DFT results

Bi<sub>2</sub>O<sub>2</sub>S (space group Pnnm, No. 58), -0.5% uniaxial strain along [001]; r²SCAN; E<sub>strained</sub> − E<sub>unstrained</sub>: 0.179 meV per atom; tension-positive uniaxial stress: -0.644 GPa
zinc-blende AlP (space group F-43m), +3.6% uniaxial strain along [111]; GGA-PBEsol; E<sub>strained</sub> − E<sub>unstrained</sub>: 11.78 meV per atom; tension-positive uniaxial stress: 5.186 GPa
Zn4SSeTe2 (space group No. 8), +3% uniaxial strain along [010]; DFT-LDA; E<sub>strained</sub> − E<sub>unstrained</sub>: 4.973 meV per atom; tension-positive uniaxial stress: 2.208 GPa
indium aluminum phosphide InAl<sub>4</sub>P<sub>5</sub> (space group R3m, No. 160), +0.5% biaxial strain in the (0001) plane; PET-OMAD-S (machine-learned potential); E<sub>strained</sub> − E<sub>unstrained</sub>: 0.563 meV per atom; ⟨σ<sub>∥</sub>⟩ (tension positive): 0.825 GPa